Computed values

the conversion of [WO3(OH)]⁻ and C9H7NO into [WO2(C9H6NO)(OH)2]⁻ in water (ligand, in any protonation state: 8-hydroxyquinolinate) was studied in r2SCAN-D4/SMD//B3LYP-D4 with 12 explicit outer waters (remark: not checked against measurements, and ωB97M-V/SMD's mean absolute error on binding constants is 2.5 log units), where its log10 of the equilibrium constant at 25 °C equals 8.4.
Al-site-doped AlAs (F-43m) with 6.8×10²⁰ Ge atoms per cm³ (3.12% of that sublattice) (neutral dopants in a periodic supercell, undoped r2SCAN lattice parameters, without SOC) was studied in LAK on r2SCAN geometries (remark: not checked against measurements; other states lie between the host-like edges), where its calculated change in the band gap on doping (between the host-like band edges) equals -0.012 eV.
Within r2SCAN on HSE06 geometries, the Ga_P defect in zinc-blende GaP (No. 216) (charge 0, spin 1, about C3v symmetry, nucleus: Ga with 3 P at 2.33 to 2.36 Å and 1 Ga at 2.50 Å, 2.5 Å from the atom with the most spin, mean of 3 alike) (remark: the ground state is unsure; the isotropic part lacks core polarization; in a test radical the isotropic part was over 25% off the all-electron value) is found to have an isotropic ⁶⁹Ga hyperfine coupling a of 162 MHz and an axial ⁶⁹Ga hyperfine coupling b (A∥ = a + 2b) of 32.0 MHz.
Within LAK on r2SCAN geometries, an O atom (bonded to 2 In and 2 Zn at 1.92 to 2.24 Å) in amorphous In-Zn-O with In:Zn = 1:2 (melt-quench model no. 4, without defects) (remark: such values missed their lab check; a learned potential made the glass) is found to have a quadrupole coupling C_Q of ¹⁷O of -1.93 MHz.
Within r2SCAN meta-GGA, cubic AlSb (No. 216) (tensile loading in the [100] direction, uniaxial stress state) is found to have a distance between the Al-Sb neighbours that the load stretches most (at 0% tensile strain) of 2.674 Å, a distance between the Al-Sb neighbours that the load stretches most (at 1% tensile strain) of 2.678 Å, a distance between the Al-Sb neighbours that the load stretches most (at 2.5% tensile strain) of 2.683 Å, a distance between the Al-Sb neighbours that the load stretches most (at 5% tensile strain) of 2.694 Å, a distance between the Al-Sb neighbours that the load stretches most (at 7.5% tensile strain) of 2.706 Å and a distance between the Al-Sb neighbours that the load stretches most (at 10% tensile strain) of 2.720 Å.
A surface Hf atom (bonded to 6 O, and to N of the adsorbate; 1.4 Å below the adsorbate-free surface's top heavy atom) beside intact adsorbed Ta(NMe2)5 on am-HfO2 with a surface OH concentration of 6.7 per nm² (surface coverage 0.84 nm⁻²) was studied in r2SCAN+rVV10 (remark: one small patch, and a learned potential made the glass; a bond of the surface opens), where its shortest bond length Hf-O equals 2.05 Å, its longest bond length Hf-O equals 2.27 Å and its bond length Hf-N (to the adsorbate) equals 2.41 Å.
Within r2SCAN meta-GGA, Ru (Fm-3m) (in tension along [110], other stresses relaxed) is found to have a transverse strain (perpendicular to the load and to [001], at 1% tensile strain) of 0.0 % and a transverse strain (perpendicular to the load and to [001], at 2.5% tensile strain) of 0.0 %.
The recoil ejection of I from the surface of (2×1)-reconstructed Si(100) surface with one H per dimer atom, of which 3.4 per nm² are then replaced with I (primary knock-on atom I in the topmost position, 1 I–Si bond to the slab, directed along the normal toward vacuum, 1.18 nm² cell, 0 K) was studied in RPBE on r2SCAN geometries (remark: the same calculation in r2SCAN missed its lab check on differences between elements' cohesive energies), where its frozen-atom removal energy (to take neutral I far away with every atom frozen) equals 2.75 eV.
Within r2SCAN with semicore states, an In atom (bonded to 5 O at 2.07 to 2.28 Å) in amorphous-phase In2O3 (melt-quench model no. 6, without defects) (remark: such values missed their lab check, which had only other elements; a learned potential made the glass) is found to have a quadrupole coupling C_Q of ¹¹⁵In of -212 MHz.
Ni in place of one Ta atom 3.7 Å below the N-terminated ε-TaN(10-11) surface was studied in BEEF-vdW on rescaled rev-vdW-DF2 geometries (remark: the same calculation in rev-vdW-DF2 missed its lab check on pure metals), where its substitution energy (Ni taken from ferromagnetic solid Ni, Ta returned to solid Ta) equals 3.93 eV.
Within r2SCAN+rVV10, a ferroelectric o-phase (Pca21) HfO2 (001) layer between two grounded Mo (110) contacts (8 cation planes thick, bcc Mo strained to fit the film, abrupt single-domain model, polarization counted from cubic fluorite, with 1/2 N added for each outermost cation at its top interface, polarized toward the top interface, planes counted from the interface that the polarization points away from) (remark: not checked against measurements) is found to have a density of states at the Fermi level in cation plane 7 of 0.0066 per eV per cation and a density of states at the Fermi level in cation plane 8 of 0.13 per eV per cation.
Within binary-encounter-Bethe (BEB) theory on G0W0 levels//ωB97X-D3(BJ), gaseous IrOI2 (name: diiodooxoiridium) (remark: not checked against measurements) is found to have a total electron-impact ionization cross section at 70 eV of 17.8 Å², a total electron-impact ionization cross section at 100 eV of 16.9 Å², a total electron-impact ionization cross section at 200 eV of 13.0 Å², a total electron-impact ionization cross section at 500 eV of 7.48 Å² and a total electron-impact ionization cross section at 1000 eV of 4.50 Å².
Ir(acetylacetonato)3 on (111)-oriented Ir with predeposited Al at an areal density of 11.2 atoms/nm² (1.61 nm² cell, acac: acetylacetonate) was studied in rev-vdW-DF2 (remark: this method missed its lab check on clean surfaces; the surface itself rearranges; the layer rearranges into a higher form than its reference, and a lower one may exist; the search may have missed a lower arrangement of the layer), where its adsorption energy (negative if bound) equals -3.46 eV and its change in adsorption energy from the clean surface (positive if weaker) equals -1.23 eV.
Within ωB97M-V//ωB97X-D3(BJ), gaseous Cr(CO)4(CNMe) (name: tetracarbonyl(methyl isocyanide)chromium) (remark: not checked against measurements; the double hybrid and the other functionals disagree) is found to have a vertical electron affinity of 1.02 eV.
Within B3LYP-D4/C-PCM, the intermediate in the aqueous oxidation of the Si-Si bond of SiH-Si under the dimer of a nine-atom cage cut from Si(100) and capped with H (a cluster model of silicon) by peracetic acid (3 further explicit waters, etchant at 1 mol/L, multistep oxidation; at this point: with the bond whole) is found to have a Si-Si distance (bond to the leaving group) of 2.371 Å.
one Ti adatom on strained Rh(111) (εxx = εyy = +3%) was studied in GGA-PBEsol (remark: the same calculation in r2SCAN+rVV10 missed its lab check on metal adatoms), where its adsorption energy from the free atom (negative if bound) equals -7.293 eV.